Calculated properties

Al-doped 4H-SiC (10^19.3 cm⁻³) grown at 1900 °C with an anion share of 1 / HSE06 defect energies in mass action / common logarithm of the number of holes per cubic centimeter 18.10 / log10 of the compensating charge density in e/cm³ 15.02 / thermodynamic supersaturation -0.514 eV